Computed values

With HSE06-D3(BJ)//r²SCAN+rVV10, we obtain for the reaction MoO2Cl2 → MoO2Cl2* (in which the surface's O-Si bond parts) at a full inhibitor layer of aniline (bound by aniline → C6H6N* + H*; 1.4 per nm²), less one molecule per cell, on dried amorphous SiO2, with strained, exposed Si and 1.4 free OH per nm² (1.45 nm² cell) (remark: not checked against measurements; an unconfirmed saddle; its electronic state is in doubt; one patch of a glass that a learned potential made; the slab has a lower form) an activation barrier (from the adsorbed state) of 0.14 eV.
With HSE06-D3(BJ)//r²SCAN+rVV10, we obtain for the reaction GeCl2(g) → GeCl2* (addition to dangling bonds; the Ge atom bridges the two sites) at the two atoms of the upper terrace's last dimer (bare Si and bare Si) on clean Si(001)-(2×1) with rebonded SB steps (4.73 nm² cell) (remark: r2SCAN+rVV10 missed its lab check on barriers; a lower path may exist; a structure isn't fully relaxed; other bonds change too; the steps were kept buckled, though a level form with spins is lower in some methods) an activation barrier (from the start of the path) of 0.82 eV.
With HSE06-D3(BJ)//r²SCAN+rVV10 with a ωB97M-V cluster correction, we obtain for the etch step (*N)SnF3 + HF(g) → *NH + SnF4(g) (HF breaking the last Sn-N back bond; once the site has reacted with 2 HF; Sn in place of the reacting Si atom; the site also has a dative bond to *NH; the site also has a dative bond to *NH2) on β-Si3N4(0001) with 6.0 NH2 and 6.0 NH per nm² (1.50 nm² cell) (remark: r2SCAN+rVV10 missed its lab check on barriers) an activation barrier (from the adsorbed state) of 1.29 eV, a transition-state energy (relative to the separated reactants) of 0.60 eV, a reverse barrier (from the adsorbed products) of 1.78 eV and an overall barrier (largest rise from any state to a later one, desorption included) of 2.65 eV.
Calculations on the reaction AsH3(g) → AsH2* + H* (dissociative adsorption; AsH2 goes to the Si atom and H to the Ge atom) at two neighbouring rebonded atoms at a step's foot (bare Si and bare Ge) on otherwise H-covered Si(001)-(2×1) with SB steps (rebonded) (4.73 nm² cell) with r²SCAN+rVV10 (remark: this method missed its lab check on barriers) yield an activation barrier (from the adsorbed state) of 0.05 eV, a transition-state energy (relative to the separated reactants) of -0.82 eV and a reverse barrier of 1.59 eV.
With RPBE//r²SCAN+rVV10, we obtain for the reaction Si(nPr)Cl3 → SiC3H7Cl* + Cl* + Cl* (in which further bonds part too; Si(nPr)Cl3 = trichloro(propyl)silane) on bare W(110) (1.13 nm² cell) (remark: r2SCAN+rVV10 missed its lab check on barriers; a lower path may exist) an activation barrier (from the adsorbed state) of 0.36 eV and a transition-state energy (relative to the separated reactants) of 0.89 eV.